Simulation summary

At the r2SCAN meta-GGA level, cubic strontium disilicide shows a G of 35 GPa and a Young's modulus (Y) of 89 GPa.